{"compound": "near-interface O vacancy in the nitrided SiO2/4H-SiC system on the polar (0001) and (000-1) faces", "system": "0.6 Å into the amorphous SiO2 from interface 2, the C face, (000-1), of 4H-SiC against nitrided SiO2, at a site bonded to 1 C + 1 Si", "method": "r²SCAN", "remark": "one site in one model; one charge is only metastable; the same calculation in HSE06 missed its lab check", "(0/-1) charge transition level above the VBM of 4H-SiC [eV]": 3.22, "(0/-2) charge transition level above the VBM of 4H-SiC [eV]": 3.94, "(-1/-2) charge transition level above the VBM of 4H-SiC [eV]": 4.67}